With DFT-LDA, we obtain for BrC₃N (P2₁/m, monoclinic) (external pressure of 1 GPa) a V/N of 16 Å³ per atom.

Calculations on Ba₃O₅Si (P-43m, cubic) with rigid-ion Morse (force field) yield a B_0 of 60 GPa.